Calculated properties

## Na$_2$PbSiSe$_4$ (space group I$\bar{4}$2m, #121)
PET-MAD-S 1.6 (machine-learned potential) results
remark: without LO-TO splitting
highest zone-center phonon frequency: 389 cm⁻¹

## LaYNi$_4$Si$_4$ (space group Cmmm, #65)
PBEsol results
remark: without LO-TO splitting
highest zone-center phonon frequency: 363 cm⁻¹

## Ta$_8$Mo (space group I4/mmm, #139)
PBEsol results
remark: without LO-TO splitting
highest zone-center phonon frequency: 185 cm⁻¹

## Pt$_5$Al (space group P4/mmm, #123)
PBEsol results
remark: without LO-TO splitting
highest zone-center phonon frequency: 350 cm⁻¹